We ran transition-state theory on optB88-vdW//r²SCAN+rVV10 on bis(cyclopentadienyl)cobalt adsorbed on a full inhibitor layer of acetic acid (bound by AcOH + OH* → C2H3O2* + H2O; 0.7 per nm²) on methylated amorphous SiO2 (a model of SiOCH), with 2.8 Si-CH3 and 1.4 OH per nm² (1.45 nm² cell, gas at 10 Pa) (remark: not checked against measurements; one patch of a glass that a learned potential made; the slab may have a lower form; with estimated vibrations) and found that its log10 of the equilibrium fractional coverage by the intact molecule, ignoring reactions (250 °C) is -5.8.